- surface reaction SiCl<sub>3</sub>N(C(CH<sub>3</sub>)(NCH<sub>3</sub>))(CH<sub>3</sub>)(ads) → SiCl<sub>2</sub>N(C(CH<sub>3</sub>)(NCH<sub>3</sub>))(CH<sub>3</sub>)(ads) + Cl(ads) on CoSi<sub>2</sub>(111) with Si termination: harmonic transition-state theory on rev-vdW-DF2 (remark: this method missed its lab check on barriers; a lower, chelated state may have been missed; the saddle is mainly another motion than the bond's breaking) log10(k<sub>1</sub>/s⁻¹), forward step, T = 200 °C 5.0, log10(k<sub>1</sub>/s⁻¹), forward step, T = 300 °C 6.5, log10(k<sub>1</sub>/s⁻¹), forward step, T = 400 °C 7.6
- isolated Br⁰–Pb⁰ atom pair, energy: CM frame, scattering: classical, potential: repulsive part, state: lowest found: scalar-relativistic LDA (remark: not checked against measurements) cross section for momentum transfer at an energy of 100 eV 5.30 Å², cross section for momentum transfer at an energy of 300 eV 3.41 Å², cross section for momentum transfer at an energy of 1000 eV 1.95 Å², cross section for momentum transfer at an energy of 3000 eV 1.06 Å²
- clean (100) surface of TiN, reaction [CH3O]* + Ru(tmm)(CO)3 → [CH3O]Ru(tmm)(CO)2* + CO (Ru(tmm)(CO)3 = tricarbonyl(trimethylenemethane)ruthenium) at a full inhibitor layer of trimethoxy(propyl)silane (bound by Si(nPr)(OMe)3 → SiC5H13O2* + CH3O*; 1.7 per nm²), 10 Pa gas pressure, 1.78 nm² cell: transition-state theory on r²SCAN+rVV10 (remark: not checked against measurements; from a constrained structure, not a true saddle; its electronic state is in doubt; the constraint may raise the top; with estimated vibrations) activation energy of the reaction from the adsorbed state, from the local Arrhenius slope at 250 °C 2.20 eV, log10 A (s⁻¹), reaction from the adsorbed state, 250 °C 13.2, base-10 logarithm of the unimolecular rate constant from the adsorbed state in s⁻¹ at 250 °C -8.1
- rhodium (space group Fm-3m), P interstitial migration, at 1 bar P2, assuming a dilute solution and no compound formation: r²SCAN+rVV10 + harmonic transition-state theory on rescaled r²SCAN geometries and vibrations (remark: not checked against measurements; the small cell strains the saddle, raising its energy) base-10 logarithm of the permeability in atoms per meter per second at 400 °C 3.1, base-10 logarithm of the permeability in atoms per meter per second at 800 °C 8.6